Crystal; Space group; Method; Result
Cs2Pd(SeO3)2; #12; r2SCAN shifted to the HSE06 gap; "static index of refraction (electronic only) 1.80; electronic part of the relative permittivity (ε_el) 3.25; real part of the complex refractive index at 589 nm 1.85; Δn (long-wavelength limit) 0.180; birefringence at a wavelength of 589 nm 0.226; V_d 20"
LiPtCl4; #15; r2SCAN+rVV10 shifted to the HSE06 gap; "static index of refraction (electronic only) 2.17; electronic part of the relative permittivity (ε_el) 4.73; real part of the complex refractive index at 589 nm 3.32; Δn (long-wavelength limit) 0.282; birefringence at a wavelength of 589 nm 2.545; direct optical absorption onset E_onset at 1 μm⁻¹ 2.07 eV"
Rb6HBr3Cl2; #12; r2SCAN+rVV10 shifted to the HSE06 gap; "static index of refraction (electronic only) 1.59; electronic part of the relative permittivity (ε_el) 2.52; real part of the complex refractive index at 589 nm 1.61; Δn (long-wavelength limit) 0.003; birefringence at a wavelength of 589 nm 0.003; V_d 34"
C14H20N2O10; #2; r2SCAN+rVV10 shifted to the HSE06 gap; "static index of refraction (electronic only) 1.69; electronic part of the relative permittivity (ε_el) 2.86; real part of the complex refractive index at 589 nm 1.73; Δn (long-wavelength limit) 0.182; birefringence at a wavelength of 589 nm 0.207; V_d 25"
CaYGa3O7; #35; r2SCAN shifted to the HSE06 gap; "static index of refraction (electronic only) 1.80; electronic part of the relative permittivity (ε_el) 3.23; real part of the complex refractive index at 589 nm 1.83; Δn (long-wavelength limit) 0.047; birefringence at a wavelength of 589 nm 0.048; V_d 43"
Cu2FeBr4; #121; r2SCAN+U+rVV10 shifted to the HSE06 gap; "static index of refraction (electronic only) 2.02; electronic part of the relative permittivity (ε_el) 4.07; real part of the complex refractive index at 589 nm 2.10; Δn (long-wavelength limit) 0.094; birefringence at a wavelength of 589 nm 0.128; direct optical absorption onset E_onset at 1 μm⁻¹ 3.09 eV"
LiBaCeO3; #63; r2SCAN+U shifted to the HSE06 gap; "static index of refraction (electronic only) 1.93; electronic part of the relative permittivity (ε_el) 3.71; real part of the complex refractive index at 589 nm 1.98; Δn (long-wavelength limit) 0.049; birefringence at a wavelength of 589 nm 0.055; direct optical absorption onset E_onset at 1 μm⁻¹ 2.56 eV"
BiSF; P3m1; r2SCAN+rVV10 shifted to the HSE06 gap; "static index of refraction (electronic only) 2.74; electronic part of the relative permittivity (ε_el) 7.51; real part of the complex refractive index at 589 nm 3.06; Δn (long-wavelength limit) 0.129; birefringence at a wavelength of 589 nm 0.064; direct optical absorption onset E_onset at 1 μm⁻¹ 2.19 eV"
C5H6N2OS; #14; r2SCAN+rVV10 shifted to the HSE06 gap; "static index of refraction (electronic only) 1.86; electronic part of the relative permittivity (ε_el) 3.47; real part of the complex refractive index at 589 nm 1.94; Δn (long-wavelength limit) 0.447; birefringence at a wavelength of 589 nm 0.513; V_d 15"
ordered TlIn0.5Ga0.5I2; #10; r2SCAN+rVV10 shifted to the HSE06 gap; "static index of refraction (electronic only) 2.57; electronic part of the relative permittivity (ε_el) 6.60; real part of the complex refractive index at 589 nm 2.89; Δn (long-wavelength limit) 0.005; birefringence at a wavelength of 589 nm 0.007; direct optical absorption onset E_onset at 1 μm⁻¹ 2.18 eV"
C7H8O4; #14; r2SCAN+rVV10 shifted to the HSE06 gap; "static index of refraction (electronic only) 1.62; electronic part of the relative permittivity (ε_el) 2.62; real part of the complex refractive index at 589 nm 1.63; Δn (long-wavelength limit) 0.126; birefringence at a wavelength of 589 nm 0.133; V_d 59"
Cs2PbCl4; I4/mmm; r2SCAN shifted to the HSE06 gap+SOC; "static index of refraction (electronic only) 1.82; electronic part of the relative permittivity (ε_el) 3.30; real part of the complex refractive index at 589 nm 1.95; Δn (long-wavelength limit) 0.063; birefringence at a wavelength of 589 nm 0.167; direct optical absorption onset E_onset at 1 μm⁻¹ 2.36 eV"
Bi2AlSe4Br; #12; r2SCAN+rVV10 shifted to the HSE06 gap; "static index of refraction (electronic only) 3.17; electronic part of the relative permittivity (ε_el) 10.0; real part of the complex refractive index at 589 nm 3.70; Δn (long-wavelength limit) 0.233; birefringence at a wavelength of 589 nm 0.410; direct optical absorption onset E_onset at 1 μm⁻¹ 2.21 eV"
Tl2PbI4; #12; r2SCAN shifted to the HSE06 gap+SOC; "static index of refraction (electronic only) 2.61; electronic part of the relative permittivity (ε_el) 6.80; real part of the complex refractive index at 589 nm 3.07; Δn (long-wavelength limit) 0.103; birefringence at a wavelength of 589 nm 0.193; direct optical absorption onset E_onset at 1 μm⁻¹ 2.05 eV"
Sr2UMoO6; #14; r2SCAN+U shifted to the HSE06 gap; "static index of refraction (electronic only) 2.18; electronic part of the relative permittivity (ε_el) 4.75; real part of the complex refractive index at 589 nm 2.31; Δn (long-wavelength limit) 0.009; birefringence at a wavelength of 589 nm 0.010; direct optical absorption onset E_onset at 1 μm⁻¹ 2.71 eV"
K3FeS3; #14; r2SCAN+rVV10 shifted to the HSE06 gap; "static index of refraction (electronic only) 2.01; electronic part of the relative permittivity (ε_el) 4.03; real part of the complex refractive index at 589 nm 2.15; Δn (long-wavelength limit) 0.090; birefringence at a wavelength of 589 nm 0.133; V_d 7.4"
Rb4La3CeS8; #166; r2SCAN+rVV10 shifted to the HSE06 gap; "static index of refraction (electronic only) 1.97; electronic part of the relative permittivity (ε_el) 3.90; real part of the complex refractive index at 589 nm 2.02; Δn (long-wavelength limit) 0.084; birefringence at a wavelength of 589 nm 0.095; V_d 28"
NbON; Fdd2; r2SCAN shifted to the HSE06 gap; "static index of refraction (electronic only) 2.97; electronic part of the relative permittivity (ε_el) 8.85; real part of the complex refractive index at 589 nm 3.29; Δn (long-wavelength limit) 0.183; birefringence at a wavelength of 589 nm 0.338; direct optical absorption onset E_onset at 1 μm⁻¹ 2.32 eV"
NaBa3FeO6; R-3c; r2SCAN+U shifted to the HSE06 gap; "static index of refraction (electronic only) 2.24; electronic part of the relative permittivity (ε_el) 5.04; real part of the complex refractive index at 589 nm 2.47; Δn (long-wavelength limit) 0.002; birefringence at a wavelength of 589 nm 0.010; direct optical absorption onset E_onset at 1 μm⁻¹ 2.68 eV"
BaEu2(PO4)2; #166; r2SCAN shifted to the HSE06 gap; "static index of refraction (electronic only) 1.79; electronic part of the relative permittivity (ε_el) 3.20; real part of the complex refractive index at 589 nm 1.82; Δn (long-wavelength limit) 0.017; birefringence at a wavelength of 589 nm 0.024; V_d 33"
BaLaAlS4; #11; r2SCAN+rVV10 shifted to the HSE06 gap; "static index of refraction (electronic only) 2.27; electronic part of the relative permittivity (ε_el) 5.17; real part of the complex refractive index at 589 nm 2.38; Δn (long-wavelength limit) 0.053; birefringence at a wavelength of 589 nm 0.048; V_d 17"
ZnFeTi(PO4)3; #161; r2SCAN+U shifted to the HSE06 gap; "static index of refraction (electronic only) 1.81; electronic part of the relative permittivity (ε_el) 3.27; real part of the complex refractive index at 589 nm 1.85; Δn (long-wavelength limit) 0.012; birefringence at a wavelength of 589 nm 0.008; V_d 25"
Ca2Ag2IrO6; #12; r2SCAN shifted to the HSE06 gap; "static index of refraction (electronic only) 2.33; electronic part of the relative permittivity (ε_el) 5.43; real part of the complex refractive index at 589 nm 2.41; Δn (long-wavelength limit) 0.161; birefringence at a wavelength of 589 nm 0.364; direct optical absorption onset E_onset at 1 μm⁻¹ 1.49 eV"
BaZrV2O8; #12; r2SCAN shifted to the HSE06 gap; "static index of refraction (electronic only) 1.93; electronic part of the relative permittivity (ε_el) 3.73; real part of the complex refractive index at 589 nm 1.98; Δn (long-wavelength limit) 0.063; birefringence at a wavelength of 589 nm 0.064; V_d 26"